Simulation summary

- Zn2Al2O5 (P21): r2SCAN mass density 4.84 g/cm3, signed distance to the hull of all other phases (positive above) 82 meV atom⁻¹, energy of cohesion 5.24 eV atom⁻¹
- K2ReCl2F4 (R-3): r2SCAN (remark: the magnetic order is undecided) magnetization M 0.1 μB/atom